First-principles data

formula & space group & system & functional & result \\
\hline
4H-SiC & P63mc & B on Si's site next to Cl on C's site, 4H polytype, charge +1, spin 1/2, on the hexagonal site of C and the quasi-cubic site of Si, about C1 symmetry, nucleus: Si with 3 C at 1.83 Å, 1 Cl at 2.48 Å and 3 Si at 2.64 Å, with the most spin & PBEsol on HSE06 geometries & integrated spin magnetization in the atom's Voronoi volume 0.257 electrons \\
baddeleyite-type HfO2 & - & tungsten on the hafnium site complexed with sulfur on the oxygen site, charge 0, spin 1, on the O site with 3 Hf at a mean 2.08 Å, about C1 symmetry, nucleus: Hf with 6 O at 2.03 to 2.25 Å and 1 S at 2.53 Å, 3.49 Å from the atom with the most spin & HSE06 hybrid DFT & integrated spin magnetization in the atom's Voronoi volume 0.011 electrons; site-projected net spin of s character (PAW sphere) 0.001 electrons; p-orbital spin population in the atom's PAW sphere 0.001 electrons; d-orbital spin population in the atom's PAW sphere 0.006 electrons \\